Computed values

- Ag2YbLiSb2 in #164, -1.5% biaxial strain in the (0001) plane: DFT (PBEsol) (remark: doubtful: the average over energy may be far from the value at the Fermi level itself, and can even change the other way) density of states within about 0.2 eV of the Fermi level 1.064 states/eV per atom
- RuCo4Pd3 in #8: DFT (PBEsol) density of states within about 0.2 eV of the Fermi level 1.252 states/eV per atom, spin polarisation near the Fermi level -33.92 %, largest spin moment on one atom 1.932 μB
- Mo2TaZrS8 in #25, -1% biaxial strain in the (010) plane: HSE06 hybrid DFT density of states within about 0.4 eV of the Fermi level 0.280 states/eV per atom
- Y2Ag2Cd3 in C2/m, on the lattice of Y2Ag2Al3: r2SCAN meta-GGA mean distance to the nearest neighbour 2.757 Å, mean distance from the Cd site to its first shell of neighbours 2.738 Å
- YZr2Rh4Zn in R-3m: TM (remark: doubtful: it includes the strain energy of another functional's geometry) formation energy -0.70 eV per atom
- CrMgRbCl6 in #149, spins ferromagnetic: HSE06 hybrid DFT magnetic moment 0.33 μB per atom
- Cr2C in #58: r2SCAN meta-GGA volume 9.7 Å³ per atom
- CuZnPd2Pt4Mg8 in #10: DFT (PBEsol) volume 15.5 Å³ per atom
- Mn7Pt in P4/mmm: DFT (PBEsol) (remark: not the ground state; doubtful) density of states within about 0.2 eV of the Fermi level 1.379 states/eV per atom, spin polarisation near the Fermi level 7.58 %, largest spin moment on one atom 0.939 μB
- Ti2ZnMgIr4 in #139: PET-MAD-S 1.6 (machine-learned potential) shear modulus (Hill average) 88.69 GPa, Young's modulus (Hill average) 232.8 GPa, elastic constant C11 305.2 GPa, elastic constant C12 149.9 GPa, elastic constant C13 162.4 GPa, elastic constant C33 299.3 GPa
- Sn2Cu3Sb in #123: HSE06 hybrid DFT (remark: doubtful) density of states within about 0.2 eV of the Fermi level 0.321 states/eV per atom
- C2F6Zn in #14, at 2 GPa: HSE06+D3 density 3.106 g/cm³, mean distance to the nearest neighbour 1.430 Å, mean distance from the F site to its first shell of neighbours 1.367 Å